Simulation summary

Calculations on Sc₂FeC₂(001) surface (C2/m, #12) (film thickness 10.8 Å) with PBEsol yield an electron work function of 3.10 eV.

With MACE-MPA-0 (machine-learned potential), we obtain for Zn₅Cd₃S₈ (Cm, #8) a formation enthalpy of -0.74 eV atom⁻¹.

With HSEsol, we obtain for Y₅AuTe₄(001) surface (I4/m, #87) (film thickness 12.1 Å) a computed E_gap of 0.00 eV.

Calculations on Hf₆Co₄SiGe₅ (Cm, #8) with SevenNet-0 (machine-learned potential) yield a bulk elastic modulus of 165 GPa.

Calculations on BaMgS₂(001) surface (Pmmn, #59) (film thickness 9.4 Å) with r2SCAN yield an IP of 4.58 eV.

With PET-OMat-S (machine-learned potential), we obtain for a Sc-for-Zr substitution in ZrGe₂O₆ (C2/c, #15) (1 out of 4) a substitutional energy of 1.95 eV.

Calculations on a Sn-for-Bi substitution in Nb₅Bi (C2/m, #12) (1 out of 4) with r2SCAN+SOC yield an electronic density of states near the Fermi level (within about 0.4 eV) of 0.773 states/eV per atom.

With HSE06, we obtain for the (11-20) surface of Ti3WRu4 (R-3m) (6.5 Å film) a computed E_gap of 0.00 eV.

Calculations on a Sn-for-Al substitution in Sm₃AlC (Pm-3m, #221) (1 out of 8) with HSE06 yield an electronic density of states near the Fermi level (within about 0.4 eV) of 0.502 states/eV per atom, an electron spin polarization in an energy window around EF of 21.22 %, a total spin moment ms of the cell of 122.6 μB and a largest local spin magnetic moment μ_spin of 5.028 μB.

Calculations on a sheet of MnS₂O₆F₂ (P-3, #147) (3-layer stack) with r2SCAN+rVV10 yield an IP of 6.48 eV.

Calculations on a (100) film of Sc₄Ga₂O (film thickness ~8 Å, plane indexed on the ordered lattice) with HSE06 yield an electronic density of states near the Fermi level (within about 0.2 eV) of 0.517 states/eV per atom.

Calculations on a neutral Zr vacancy (site 3 of 3) in Zr10Ga6N (P-31m) (34-atom cell) with r2SCAN+D3(BJ) yield an electronic density of states near the Fermi level (within about 0.4 eV) of 0.743 states/eV per atom.

With HSE12s, we obtain for Sc₆PtSe₂(10-10) surface (P-62m, #189) (film thickness 12.9 Å) an electronic density of states near the Fermi level (within about 0.2 eV) of 0.805 states/eV per atom.

Calculations on the (100) surface of Zn6S5Se (C2) (17.2 Å film) with r2SCAN yield an electron affinity χ of 3.53 eV.

Calculations on NbFe₂In (Fm-3m, #225) with MS-PBEl yield a computed E_gap of 0.53 eV.

Calculations on MnFe₂PtNi₂(110) surface (P4mm, #99) (film thickness 3.7 Å) with r2SCAN (remark: not the ground state) yield an electron work function of 4.65 eV.